Computed values

crystal; space group; case; functional; remark; result
trigonal CoPt2Ni2Si4; P3m1; -1% axial strain in the [0001] direction; LDA; -; "density of states within about 0.2 eV of the Fermi energy 0.480 states/eV per atom; energy relative to the unstrained structure 0.879 meV atom⁻¹; applied uniaxial stress (σ > 0 for tension) -2.191 GPa"
cubic LuYOsZn; F-43m; -; r2SCAN; -; heat of formation -0.35 eV atom⁻¹
InGaS2; -; isolated sheet, +1.5% equibiaxial in-plane strain; PBEsol; -; "mean nearest-neighbor separation 2.441 Å; out-of-plane distance between the outermost atoms 4.861 Å; minimum distance from S to its nearest neighbors 2.389 Å; longest S bond length in the first coordination shell 2.493 Å"
tetragonal K2Ca2AsBi; P4mm; -; PBE; -; V/N 37.8 Å3/atom
cubic NiCu3; Pm-3m; -; PBE; without LO-TO splitting; highest optical phonon frequency at Γ 252 cm^-1
monoclinic SiGe5N8; Pm; biaxial ε∥ = -1.5%, (001) plane; PET-MAD-S 1.6+D3(BJ) (machine-learned potential); -; V/N 11.7 Å3/atom
In2SeS; P63mc; -; PET-OMat-S+D3(BJ) (machine-learned potential); -; "Voigt–Reuss–Hill shear modulus 15.35 GPa; polycrystalline Young's modulus (Hill) 39.78 GPa; elastic modulus C11 71.83 GPa; elastic modulus C12 28.56 GPa; elastic modulus C13 16.94 GPa; elastic modulus C33 40.23 GPa"
cubic CsRbTiCl6; F-43m; -; SevenNet-l3i5 (machine-learned potential); -; "polycrystalline longitudinal sound velocity 2.313 km/s; polycrystalline shear wave velocity 1.208 km/s; Debye temperature ΘD from the average sound velocity 127.5 K"
tetragonal GeSi3; P-4m2; biaxial ε∥ = +1.2%, (100) plane; HSE06; -; calculated lowest direct band-gap energy E_dir 1.147 eV
cubic Ga4SbP3; P-43m; -; PBE+D2; -; calculated lowest direct band-gap energy E_dir 0.430 eV
trigonal Mo2Al2CN3; P3m1; -; MACE-MPA-0 (machine-learned potential); -; heat of formation -0.33 eV atom⁻¹
trigonal HfZrS4; P3m1; -; PET-OMat-S+D3(BJ) (machine-learned potential); -; "elastic modulus C44 10.46 GPa; νH 0.240"